[r²SCAN-D4//PBE0-D3(BJ)] gas-phase reaction Ge(hmds)2 + HF → GeF(hmds) + SiMe3(NHSiMe3), hmds: bis(trimethylsilyl)amido (remark: not checked against measurements; the reactants first form a complex; the barrier from the reactants' complex may be much higher): ΔH‡ (298 K), one step, relative to separated reactants = -23.4 kJ/mol
[ωB97M-V//PBE0-D3(BJ) in PySCF] gas-phase reaction SiH2I2 + HF → SiHFI2 + H2 (remark: not checked against measurements; the barrier from the reactants' complex may be much higher): ΔH‡ (298 K), one step, relative to separated reactants = 128.3 kJ/mol
[CCSD(T)//PBE0-D3(BJ)] gas-phase reaction Ir(Me-amd)(C2H4)2 + NH3 → Ir(NH2)(C2H4)2 + HMe-amd, Me-amd: N,N'-dimethylacetamidinato (remark: not checked against measurements; the saddle lies below the separated products; the reactants first form a complex; the barrier from the reactants' complex may be much higher): ΔH‡ (298 K), one step, relative to separated reactants = -7.1 kJ/mol
[PBE0-D3(BJ)//ωB97X-D3(BJ)] the gas-phase protolysis MoCl5 + HI → MoCl4I + HCl (remark: the same calculation in ωB97M-V missed its lab check on activation energies): activation enthalpy at 298 K relative to the separated reactants on the doublet surface = 8.1 kJ/mol
[PBE0-D3(BJ)//ωB97X-D3(BJ)] gas-phase ligand exchange Mo((CH3)3CN)2(N(CH3)2)2 + Si2H6 → MoH((CH3)3CN)2(N(CH3)2) + CH3N(CH3)SiH2SiH3 (remark: not checked against measurements): activation enthalpy at 298 K relative to the separated reactants on the singlet surface = 30.8 kJ/mol
[ωB97M-V//ωB97X-D3(BJ)] gas-phase silylation Cu(hfac)(vtms) + SiH4 → Cu(SiH3)(vtms) + Hhfac, Hhfac: hexafluoroacetylacetone (enol), hfac: hexafluoroacetylacetonate, vtms: vinyltrimethylsilane, SiC5H12 (remark: not checked against measurements; the saddle lies below the separated products): activation enthalpy at 298 K relative to the separated reactants on the singlet surface = 137.5 kJ/mol
[rev-vdW-DF2//PBE0-D3(BJ)] gas-phase reaction Al(dmap)I2 → Al(CH3N(CH2)CH2CH(CH3)O)I + HI, dmap: 1-dimethylamino-2-propoxide (remark: the same calculation in ωB97M-V missed its lab check on main-group barriers; the saddle lies below the separated products; a bond opens before this saddle, over an unknown barrier): activation enthalpy of an individual reaction step at 298 K = 241.2 kJ/mol
[ωB97M(2)//PBE0-D3(BJ)] gas-phase reaction SnH3(OMe) → SnH2 + MeOH (remark: not checked against measurements): single-step barrier height in enthalpy at 298 K = 197.7 kJ/mol
[ωB97M-V//ωB97X-D3(BJ)] ligand redistribution PtF6(g) + AlCl3(g) → PtClF5(g) + AlCl2F(g) (remark: not checked against measurements; the saddle lies below the separated products; strong spin-orbit coupling is left out): enthalpy of activation at 298 K (triplet pathway, from separated reactants) = -144.8 kJ/mol
[PW6B95-D3(BJ)//ωB97X-D3(BJ)] gas-phase reaction Ru(C2H5)Cp(CO)2 + cyclo[OSiH2OSiH2] → Ru(OSiH2OSiH2CH2CH3)Cp(CO)2, second reactant: a molecular model of a siloxane ring of two Si; surface modeled: silica (remark: not checked against measurements; part of the path wasn't followed, so the barrier may be higher): activation enthalpy at 298 K relative to the separated reactants on the singlet surface = 170.6 kJ/mol
[ωB97M-V//PBE0-D3(BJ)] gas-phase reaction Sc(OiPr)3 → Sc(OH)(OiPr)2 + propene (remark: not checked against measurements): single-step barrier height in enthalpy at 298 K = 273.7 kJ/mol, GTS − G_reactants at 298 K and 1 bar, single step = 275 kJ/mol, GTS − G_reactants at 500 K and 1 bar, single step = 276 kJ/mol, GTS − G_reactants at 700 K and 1 bar, single step = 277 kJ/mol
[ωB97M(2)//PBE0-D3(BJ)] gas-phase reaction Si(NHEt)(NMe2)3 → SiH(NMe2)3 + HN=CHMe (remark: not checked against measurements): single-step barrier height in enthalpy at 298 K = 319.6 kJ/mol
[PW6B95-D3(BJ)//ωB97X-D3(BJ)] gas-phase reaction CoCp(CO)2 + SiCl(OSiH3)3 → CoCl(CO)2 + Si(OSiH3)3(cyclo[CHCHCHCHCH]), second reactant: a molecular model of a chloride; surface modeled: silica (remark: not checked against measurements): enthalpy of activation at 298 K (triplet pathway, from separated reactants) = 118.0 kJ/mol
[CCSD(T)//PBE0-D3(BJ)] gas-phase reaction Ag(NMe2) → AgH + MeN=CH2 (remark: not checked against measurements): single-step barrier height in enthalpy at 298 K = 152.9 kJ/mol
[rev-vdW-DF2//PBE0-D3(BJ)] the gas-phase reaction Al(CH3CH(CH2)CH3)2(EtCp) → Al(CH3CH(CH2)CH3)(EtCp)(CH3) + CH3CHCH2 (remark: the same calculation in ωB97M-V missed its lab check on main-group barriers; a bond opens before this saddle, over an unknown barrier): activation enthalpy of an individual reaction step at 298 K = 154.1 kJ/mol
[r²SCAN-D4//PBE0-D3(BJ)] the gas-phase reaction Lu(OiPr)3 → LuH(OiPr)2 + Me2CO (remark: not checked against measurements; the saddle lies below the separated products): single-step barrier height in enthalpy at 298 K = 96.2 kJ/mol
[r²SCAN+rVV10//PBE0-D3(BJ)] gas-phase reaction SiH3N(C(CH3)(NCH(CH3)2))(CH(CH3)2) → HiPr-amd + SiH2, HiPr-amd: N,N'-diisopropylacetamidine (remark: the same calculation in ωB97M-V missed its lab check on main-group barriers; the saddle lies below the separated products): activation enthalpy of an individual reaction step at 298 K = 124.5 kJ/mol
[ωB97M-V//PBE0-D3(BJ)] the gas-phase reaction W(NtBu)2(NMe2)2 + NH3 → W(NtBu)2(NH2)(NMe2) + HNMe2 (remark: not checked against measurements; the barrier from the reactants' complex may be much higher): ΔH‡ (298 K), one step, relative to separated reactants = 51.8 kJ/mol, single-step Gibbs energy of the transition state relative to separated reactants at 298 K and 1 bar = 102 kJ/mol, single-step Gibbs energy of the transition state relative to separated reactants at 500 K and 1 bar = 136 kJ/mol, single-step Gibbs energy of the transition state relative to separated reactants at 700 K and 1 bar = 169 kJ/mol
[ωB97M(2)//PBE0-D3(BJ)] gas-phase reaction Sn(tBu)4 → SnH(tBu)3 + Me2C=CH2 (remark: not checked against measurements): single-step barrier height in enthalpy at 298 K = 350.6 kJ/mol
[PW6B95-D3(BJ)//ωB97X-D3(BJ)] the gas-phase reaction HF + cyclo[OSiH2OSiH2] → HOSiH2OSiH2F, second reactant: a molecular model of a siloxane ring of two Si; surface modeled: silica (remark: not checked against measurements): activation enthalpy at 298 K relative to the separated reactants on the singlet surface = 23.9 kJ/mol
[r²SCAN-D4//ωB97X-D3(BJ)] the gas-phase protolysis SiBr4 + HI → SiBr3I + HBr (remark: the same calculation in ωB97M-V missed its lab check on activation energies): activation enthalpy at 298 K relative to the separated reactants on the singlet surface = 156.8 kJ/mol
[ωB97M(2)//PBE0-D3(BJ)] gas-phase reaction NbBr5 + NH3 → NbBr4(NH2) + HBr (remark: not checked against measurements; the barrier from the reactants' complex may be much higher): ΔH‡ (298 K), one step, relative to separated reactants = 40.3 kJ/mol
[ωB97M-V//ωB97X-D3(BJ)] the gas-phase oxidative addition Ir(acac)(CO)2 + CH4 → IrH(acac)(CH3)(CO)2, acac: acetylacetonate (remark: this method missed its lab check on activation energies): activation enthalpy at 298 K relative to the separated reactants on the singlet surface = 163.8 kJ/mol
[PBE0-D3(BJ)//ωB97X-D3(BJ)] bimolecular gas-phase abstraction step SiCl3 + AlCl3 → SiCl4 + AlCl2 (remark: the same calculation in ωB97M-V missed its lab check on activation energies; the saddle lies below the separated products): activation enthalpy at 298 K relative to the separated reactants on the doublet surface = 22.8 kJ/mol
[r²SCAN-D4//PBE0-D3(BJ)] gas-phase reaction GaH2(OtBu) → GaH + tBuOH (remark: not checked against measurements): single-step barrier height in enthalpy at 298 K = 213.1 kJ/mol
[PBE0-D3(BJ)] the gas-phase reaction Cu(OEt) → Cu(OH) + C2H4 (remark: not checked against measurements): single-step barrier height in enthalpy at 298 K = 203.2 kJ/mol, entropy of activation at 298 K and 1 bar (one step) = -6 J/(mol K)
[ωB97M(2)//PBE0-D3(BJ)] the gas-phase reaction B(tBu)3 → BH(tBu)2 + Me2C=CH2 (remark: the same calculation in ωB97M-V missed its lab check): single-step barrier height in enthalpy at 298 K = 127.2 kJ/mol
[r²SCAN-D4//PBE0-D3(BJ)] gas-phase reaction Al(C2H5)I2 → AlHI2 + C2H4 (remark: the same calculation in ωB97M-V missed its lab check on main-group barriers; the saddle lies below the separated products): activation enthalpy of an individual reaction step at 298 K = 131.6 kJ/mol
[r²SCAN-D4//PBE0-D3(BJ)] gas-phase reaction Ga(tBu)3 + NH3 → Ga(tBu)2(NH2) + isobutane (remark: not checked against measurements; the barrier from the reactants' complex may be much higher): ΔH‡ (298 K), one step, relative to separated reactants = 45.6 kJ/mol
[PBE0-D3(BJ)] gas-phase reaction GaEt → GaH + C2H4 (remark: the same calculation in ωB97M-V missed its lab check; the saddle lies below the separated products): single-step barrier height in enthalpy at 298 K = 90.5 kJ/mol, entropy of activation at 298 K and 1 bar (one step) = -14 J/(mol K)
[r²SCAN-D4//ωB97X-D3(BJ)] the gas-phase abstraction Ta((CH3)3CN)(N(CH3)2)3 + H → Ta((CH3)3CN)(CH3NCH2)(N(CH3)2)2 + H2 (remark: the same calculation in ωB97M-V missed its lab check on activation energies): activation enthalpy at 298 K relative to the separated reactants on the doublet surface = -17.5 kJ/mol
[CCSD(T)//PBE0-D3(BJ)] gas-phase reaction CH3CH(CH3)NHCCH → CH3CHCH2 + CHCNH2 (remark: the same calculation in ωB97M-V missed its lab check on main-group barriers): activation enthalpy of an individual reaction step at 298 K = 290.1 kJ/mol